Calculated properties

NaCl (sodium chloride) (space group Fm$\bar{3}$m, #225), in shear on (001) along [110], other stresses relaxed
functional: r2SCAN meta-GGA
stored elastic energy under 21% shear deformation: 39.6 meV atom⁻¹
stored elastic energy under 24.5% shear deformation: 52.4 meV atom⁻¹
stored elastic energy under 28% shear deformation: 66.1 meV atom⁻¹
stored elastic energy under 31.5% shear deformation: 80.1 meV atom⁻¹
stored elastic energy under 35% shear deformation: 94.0 meV atom⁻¹

RhSi (space group P213), B20 structure, in tension along [110], other stresses relaxed
functional: r2SCAN meta-GGA
stored elastic energy at 1% elongation: 1.0 meV atom⁻¹
stored elastic energy at 2.5% elongation: 6.1 meV atom⁻¹
stored elastic energy at 5% elongation: 22.7 meV atom⁻¹
stored elastic energy at 7.5% elongation: 47.5 meV atom⁻¹
stored elastic energy at 10% elongation: 78.2 meV atom⁻¹
stored elastic energy at 10.8% elongation: 88.3 meV atom⁻¹

Sn (space group I4$_{1}$/amd, #141), white-tin-type structure, in shear on (010) along [001], other stresses relaxed
functional: r2SCAN meta-GGA
stored elastic energy under 1.4% shear deformation: 0.5 meV atom⁻¹
stored elastic energy under 3.5% shear deformation: 2.9 meV atom⁻¹
stored elastic energy under 5.2% shear deformation: 6.3 meV atom⁻¹
stored elastic energy under 6.1% shear deformation: 8.3 meV atom⁻¹
stored elastic energy under 7% shear deformation: 10.6 meV atom⁻¹
stored elastic energy under 7.4% shear deformation: 11.7 meV atom⁻¹